Computed values

At the PBE+D3 level, a nanosheet of Sn2GeSe6 (space group C2/m) (2-layer-thick film) shows a valence band maximum below the vacuum level of 5.77 eV.
At the PBE+D3 level, diamond-cubic Ge(111) (space group Fd-3m) (13.0-Å-thick slab passivated with hydrogen) shows an E_surf with the bulk solid and H2 molecules as reference states of 0.412 J/m2.